Computed values

## wurtzite zinc oxide, Rh at the Zn position (Rh_Zn), charge +2, spin 1/2, about Cs symmetry, nucleus: Zn with 4 O at 1.94 to 2.00 Å, 3.4 Å from the atom with the most spin, mean of 2 alike
HSE06 results
⁶⁷Zn electric quadrupole coupling e²qQ/h: 17.9 MHz
EFG asymmetry (V_xx − V_yy)/V_zz: 0.14
spin-up minus spin-down electron count in the atom's Voronoi cell: 0.010 electrons
PAW-sphere s spin population of the atom: 0.001 electrons
PAW-sphere p spin population of the atom: 0.004 electrons
d-orbital spin population in the atom's PAW sphere: 0.005 electrons

## carbon (C) (Fd-3m, #227), substitutional Zn dopant (Zn_C), charge -1, spin 1/2, about C3v symmetry, nucleus: Zn with 4 C at 1.78 to 1.85 Å, part of the defect, 1.85 Å from the atom with the most spin
r2SCAN on HSE06 geometries results
⁶⁷Zn electric quadrupole coupling e²qQ/h: 84.6 MHz
spin-up minus spin-down electron count in the atom's Voronoi cell: 0.135 electrons

## tetragonal rutile tin dioxide, N–Zn complex (N_O–Zn_Sn), charge +2, spin 1/2, about C1 symmetry, nucleus: Zn with 3 O at 1.86 to 1.91 Å and 1 N at 2.17 Å, part of the defect, 2.17 Å from the atom with the most spin
DD-PBE0 on HSE06 geometries results
⁶⁷Zn electric quadrupole coupling e²qQ/h: 39.1 MHz
spin-up minus spin-down electron count in the atom's Voronoi cell: 0.031 electrons

## corundum (aluminum oxide), Zn–H complex (Zn_Al–H_i), charge +2, spin 1, about C1 symmetry, nucleus: Zn with 3 O at 1.86 to 1.89 Å, part of the defect, 3.12 Å from the atom with the most spin
HSE06 results
⁶⁷Zn electric quadrupole coupling e²qQ/h: 46.1 MHz
EFG asymmetry (V_xx − V_yy)/V_zz: 0.18
spin-up minus spin-down electron count in the atom's Voronoi cell: -0.001 electrons
PAW-sphere p spin population of the atom: -0.001 electrons
d-orbital spin population in the atom's PAW sphere: 0.001 electrons